Computed values

r²SCAN with semicore states gives an O atom (bonded to 1 In and 2 Ga at 1.82 to 2.09 Å) in amorphous InGaZnO4 (defect-free, quenched sample 2) (remark: such values missed their lab check; a learned potential made the glass) a nuclear quadrupole coupling constant C_Q of ¹⁷O of 4.93 MHz.